DFT results

We ran r2SCAN-L on Ta7Co in Im-3m (fixed V7Co cell) and found that its largest local spin magnetic moment μ_spin is 0.001 μB.
When MgNiSn2O6 in R3 (spins ferromagnetic) is calculated with r2SCAN50, the magnetic moment is 0.20 μ_B/atom.
When C12H10Cl2HgN2O4 in P-1 (at 0.5 gigapascals) is calculated with r2SCAN+D3(BJ), the electron effective mass is 4.68 m0.
When HfTiSe2Te2 in P-3m1 is calculated with rev-vdW-DF2, the atomic volume is 25.2 Å³/atom.
When ZrRuFeSn in P42/mmc is calculated with BLYP (remark: doubtful: it includes the strain energy of another functional's geometry), the configurational energy (F-43m ordering taken as zero) is 6.449 meV per atom.
We ran B3LYP on cubic BTO in Pm-3m (at 16 gigapascals) and found that its computed smallest direct gap is 3.735 eV. Experimentally, BaTiO3 (Pm-3m) at ambient pressure has a band gap of 3.41 eV (thermal gap from high-temperature equilibrium conductivity (above 600 C), conductivity minimum vs PO2).
We ran PBEsol on Sr6AlGaO2 in P4/mmm (P4/mmm order with 67% unlike pairs) and found that its DOS within ~0.4 eV of E_F is 0.705 states/eV per atom and its configurational energy (Fm-3m ordering taken as zero) is -0.182 meV per atom.
We ran PBEsol on AlGa4PAs4 in R3m and found that its formation energy from the elements is -0.35 eV per atom.
We ran PBEsol on Ti2NbMo5 in P4/mmm and found that its formation energy from the elements is -0.11 eV per atom.
We ran DD-RSH-CAM on LiCoC4O4 in P-43m and found that its computed bandgap energy is 7.51 eV.
We ran rev-vdW-DF2 on hexagonal strontium nickelate (at 3 gigapascals) and found that its atomic volume is 11.6 Å³/atom.
We ran r2SCAN on Pd8Zn2Sb in C2/m and found that its unit-cell parameter a is 13.86 angstrom, its b is 4.096 angstrom, its cell parameter along the c axis is 6.133 angstrom, its calculated density is 10.98 g/cm³, its average nearest-neighbor distance ⟨d_NN⟩ is 2.604 angstrom and its lattice angle β of the conventional cell is 106.4 degrees.